According to LAK on r2SCAN geometries, an In atom (neighbours O at 2.04, 2.08, 2.08, 2.24 and 2.25 Å; nearest metal Ga at 3.06 Å; 5.02 Å from the defect) at an O vacancy (charge +1; the missing O was bonded to 3 Ga; nearest metals Ga at 1.7 Å, Ga at 1.8 Å, Ga at 1.9 Å, Zn at 3.5 Å and Zn at 3.5 Å) in amorphous In-Ga-Zn-O (In:Ga:Zn = 1:3:2) (remark: a learned potential made the glass; this form is never the stable one in HSE06) has a net s spin on the atom (in its PAW sphere) of 0.002 electrons, a net p spin on the atom (in its PAW sphere) of 0.001 electrons and a net d spin on the atom (in its PAW sphere) of 0.001 electrons.
According to rev-vdW-DF2, CHCHCCO/Ir(111) has a net Bader charge on the adsorbate of -0.49 e, a work function change on adsorption (one adsorbate per 1.03 nm²) of -0.09 eV and a highest harmonic wavenumber of the adsorbate of 3006 cm-1.
According to transition-state theory on r2SCAN+rVV10, the reaction P-O + NH3 → P-NH2 + H-O of one molecule with one P-O bond in B- and P-doped silica glass with B:P:Si = 3:2:14 (simulated as Si₂₈B₆P₄O₇₅) (at one 1.58 Å bond picked as typical, with the attacked P bonded to 4 O, and the leaving O to 1 B and 1 P at an angle of 140° to the bond) (remark: not checked against measurements; the glass is a bond-switching model; other bonds change too; may be several orders of magnitude too high; rough, as the saddle's unstable mode wasn't resolved; no tunnelling or back reaction) has a log10 of the rate per bond in s⁻¹ (in equilibrium with the gas at 1 bar, 25 °C) of -27.2.
According to RPBE//rev-vdW-DF2, the decomposition of surface-bound CO₂ to surface-bound CO and O on Rh(111) already carrying 6.0 O adatoms per nm² (1.01 nm² cell) (remark: the barrier may be too high, as the path starts above the reactants' lowest state; the reactant is unbound in this method, so this means little) has an activation barrier from the adsorbed reactant of 1.78 eV.
At the HSE06 on r2SCAN geometries level, an O atom (bonded to 2 In and 1 Ga; to 3 In and 1 Ga without the defect; 2.60 Å from the defect) at interstitial H (charge +1; as a hydroxyl; nearest metals Ga at 2.3 Å, In at 2.6 Å, In at 2.8 Å, In at 3.0 Å and In at 3.0 Å) in In-Ga-O in the amorphous phase (In:Ga at. ratio 3:1) (remark: such values missed their lab check; a learned potential made the glass) shows a quadrupole coupling C_Q of ¹⁷O of 6.19 MHz.
According to rev-vdW-DF2, the CoSi(100) slab with one As atom substituted at the Si site 4.4 Å below its Co/Si-terminated surface has a height of As above the clean surface's top atoms of -4.38 Å, a displacement of As from the lattice site of 0.01 Å, a distance from As to the nearest Co of 2.33 Å, a distance from As to the nearest Si of 2.78 Å, a Bader charge of As of -0.09 e and a largest displacement of a host atom of 0.07 Å.
At the r2SCAN meta-GGA level, an O vacancy near the interface of monoclinic ZrO2(001) on amorphous SiO2 (0.6 Å into the amorphous SiO2 from interface 1, at a site bonded to 1 Si + 1 Zr) (remark: one site in one model; shallow levels aren't counted) shows a stable charge with the Fermi level at the VBM of monoclinic ZrO2 of 2 e and a stable charge with the Fermi level at the CBM of monoclinic ZrO2 of 0.00 e.
According to r2SCAN on r2SCAN+rVV10 geometries, a surface Zn atom (bonded to 3 O and F; 1.3 Å below the surface's top heavy atom; one of 6 alike) of fluorinated wurtzite ZnO(0001), with 5.6 bridging F per nm² (remark: the slab has an unscreened polarization field) has a Bader charge of Zn (ground state) of 1.30 e and a Bader charge of Zn (with the core hole, counting its charge) of 1.89 e.
At the ωB97M-V//ωB97X-D3(BJ) level, the gas-phase silylation Al(CH3)2Cl + SiH4 → Al(SiH3)(CH3)2 + HCl (remark: not checked against measurements; the saddle lies below the separated products) shows an activation enthalpy at 298 K (from separated reactants, singlet path) of 173.4 kJ/mol.
According to ωB97X-D3(BJ), gaseous HfMe(NMe2)2⁺ (singlet, cation of: bis(dimethylamido)(methyl)hafnium) has a Hirshfeld charge on the Hf atom of 1.01 e, a Hirshfeld charge on the methyl ligand of -0.11 e and a Hirshfeld charge on each dimethylamido ligand of 0.05 e.
According to RPBE//rev-vdW-DF2, the reaction Ru(EtCp)(dmpd)* → Ru(CH3C(CH)CHC(CH2)CH3)(EtCp)* + H* on Ru(0001) precovered with 7.5 NH per nm² (1.59 nm² cell, dmpd: 2,4-dimethylpentadienyl) (remark: the reactant is unbound in this method, so this means little) has an activation barrier from the adsorbed reactant of 1.68 eV.
At the ωB97M-V//ωB97X-D3(BJ) level, the gas-phase reaction CF₃CH₂I⁻ → CF₃ + CH₂I⁻ (parent molecule: 1,1,1-trifluoro-2-iodoethane) (remark: not checked against measurements) shows a dissociation energy at 0 K of 4.14 eV.
At the HSE06 + Boltzmann transport with a constant mean free path level, Mg₃Pt (No. 194) (r2SCAN structure) (remark: not checked against measurements) shows a transverse orbital magnetoresistance Δρ/ρ (averaged over three axes, with field times mean free path at 100 T nm) of 1.8 %, a transverse orbital magnetoresistance Δρ/ρ (averaged over three axes, with field times mean free path at 1000 T nm) of 37 %, a longitudinal orbital magnetoresistance Δρ/ρ (averaged over three axes, with field times mean free path at 100 T nm) of 0.82 % and a longitudinal orbital magnetoresistance Δρ/ρ (averaged over three axes, with field times mean free path at 1000 T nm) of 16 %.
According to r2SCAN with HSE06 band edges, interstitial Na in zinc-blende GaP (F-43m) (with the pure elements as reservoirs) (remark: a lower state may be missing; not checked against measurements) has a formation energy with Fermi level in mid gap of 1.29 eV and a most stable charge with Fermi level in mid gap of 1 e.
At the r2SCAN+rVV10//rev-vdW-DF2 level, the reaction SiF2I* → SiFI* + F* on Si-terminated NbSi2(10-12) (remark: the same calculation in rev-vdW-DF2 missed its lab check) shows an activation barrier from the adsorbed reactant of 0.65 eV.
At the B2GP-PLYP-D3(BJ)//ωB97X-D3(BJ) level, the gas-phase dissociative ionization e⁻ + 1,2,4,5-C6H2F4 → C6H2F3⁺ (SMILES Fc1[c]cc(F)c(F)c1) + F + 2 e⁻ (parent molecule: 1,2,4,5-tetrafluorobenzene) (remark: this method's mean absolute error is over its lab check's limit) shows a thermochemical threshold energy at 0 K of 14.55 eV.
At the B3LYP-D4/C-PCM level, the second intermediate in the aqueous cleavage of the Si-N bond of Si(NHSiH3)2(NH2)-NH2 (a cluster model of silicon nitride) by HF with H3O⁺ (3 further explicit waters, etchant at 1 mol/L, its parts already together, associative path; at this point: adduct) shows a Si-N distance (bond to the leaving group) of 1.963 Å, a Si-F distance (new bond) of 1.717 Å and an angle between the new bond and the bond to the leaving group of 176 degrees.
At the LAK on r2SCAN geometries level, a Zn atom (neighbours O at 1.86, 1.93 and 1.96 Å; nearest metal Ga at 2.52 Å; 2.68 Å from the defect) at an O vacancy holding one H (charge 0; as H on metal; the missing O was bonded to 1 Ga and 3 Zn; nearest metals Ga at 1.7 Å, Zn at 2.2 Å, Zn at 2.3 Å, Zn at 2.7 Å and Zn at 3.3 Å) in Ga-Zn-O in the amorphous phase (Ga:Zn at. ratio 1:5) (remark: not checked against measurements; a learned potential made the glass; it may ionize in a larger cell; the isotropic part lacks core polarization; this form is never the stable one in HSE06) shows an isotropic ⁶⁷Zn hyperfine coupling of 121 MHz, a principal ⁶⁷Zn hyperfine value (smallest in size) of 106 MHz, a principal ⁶⁷Zn hyperfine value (middle in size) of 110 MHz and a principal ⁶⁷Zn hyperfine value (largest in size) of 146 MHz.
At the r2SCAN meta-GGA level, polar orthorhombic (Pca21) HfO2 with Mg on 3.12% of the cation sites and compensating vacancies on 1.56% of the O sites ((111) film at +1% biaxial strain, one quasi-random Hf31MgO63 cell, uniform polarization reversal through the tetragonal structure) (remark: the same calculation in r2SCAN+rVV10 missed its lab check; the tetragonal structure is distorted; real films switch at far lower fields) shows an intrinsic coercive field from the path's steepest slope (forward) of 16.0 MV/cm and an intrinsic coercive field from the path's steepest slope (backward) of 12.4 MV/cm.
At the r2SCAN+rVV10 level, a C atom (in C6H16HfN2; bonded to 3 H and N; one of 2 alike) of the adsorbed product of the step O-Hf(NEtMe)3* + H → O-Hf(NEtMe)2* + HNEtMe (earlier: Hf(NEtMe)4 binds at O-H and loses NEtMe as HNEtMe) on α-cristobalite SiO2(101) with 4.9 single silanols per nm² (coverage 0.61 per nm²) (remark: the product may have lower forms) shows a shortest bond length C-H of 1.09 Å, a longest bond length C-H of 1.10 Å, a bond length C-N of 1.45 Å and a height above the adsorbate-free surface's top heavy atom of 4.0 Å.
According to PBE0-D3(BJ)/SMD//B3LYP-D4, the aqueous cleavage of the Ge-Ge bond of GeH2(GeH3)-GeH3 (a cluster model of germanium) by acid hydrolysis with H3O⁺ (3 further explicit waters, etchant at 1 mol/L, direct path with no adduct) (remark: this method missed its lab check; ωB97M-V's barriers for Ge and SiGe are far above those from measured etch rates) has a Gibbs energy barrier at 25 °C (largest rise from the reactants or any minimum reached first) of 190.1 kJ/mol and a log10 of the Eyring rate per bond in s⁻¹ (25 °C, 1 mol/L of etchant) of -20.5.
According to PBEsol + transition-state theory with r2SCAN vibrations, a silicon vacancy defect in HfSi (No. 62) (remark: the same calculation in r2SCAN missed its lab check on diffusion in compounds) has a log10 of the defect's own diffusion coefficient in cm²/s at 300 °C (along a) of -31.6.
According to r2SCAN+rVV10, the added Cu atom (originally bonded to 3 Cu) carrying 1 hfac on Cu(111) with an adatom (1.37 nm² cell) has a Bader charge of the Cu atom of 0.46 e, a total Bader charge of the ligands of -0.80 e, an outward displacement of the Cu atom of 0.01 Å, a length of the Cu atom's shortest bond to the surface of 2.37 Å and a number of the Cu atom's remaining bonds to the surface of 3.
At the HSE06 on r2SCAN geometries level, an O atom (bonded to 2 In and 1 Ga; to 1 In, 1 Ga and 1 Zn without the defect; 1.53 Å from the defect) at interstitial H (charge -1; as a hydroxyl; nearest metals Zn at 2.4 Å, Ga at 2.5 Å, In at 2.7 Å, In at 2.7 Å and In at 2.7 Å) in amorphous In-Ga-Zn-O (In:Ga:Zn = 2:1:3) (remark: such values missed their lab check; a learned potential made the glass; metals trap two of the electrons, and in HSE06 such forms are almost never as stable as charge +1; includes a lasting rearrangement of the glass) shows a quadrupole coupling C_Q of ¹⁷O of 4.02 MHz.